Crystal	Symmetry	Functional	Remark	Enthalpy of mixing ΔH_mix from the C2 end members HfTiGe₂Si₂ and ZrTiGe₂Si₂ [meV/atom]
monoclinic HfZrTi₂Ge₄Si₄	C2	RPBE	doubtful: it includes the strain energy of another functional's geometry	-0.103